Chemical (antisite) disorder in Al2Ca (space group Fd-3m) (long-range order parameter 0.01, where 1 is ordered and 0 random, atoms at rest, averaged over directions) was studied in LDA + Kubo-Greenwood on PBEsol geometries (remark: not checked against measurements; the lattice partly rebuilt itself on relaxing; a cell changed shape, which a film might not allow), where its residual electrical resistivity equals 149 μΩ-cm.
Within r²SCAN + Kubo-Greenwood on PBEsol geometries, randomly distributed H interstitials in NiSi2 (nickel disilicide) (space group Fm-3m) (12.1 per 100 lattice sites, atoms at rest, averaged over directions) (remark: not checked against measurements; many defects may have changed form on relaxing; not fully relaxed) is found to have a residual electrical resistivity of 35.0 μΩ-cm and a residual electrical resistivity normalized by defect concentration of 2.9 μΩ cm per % of sites.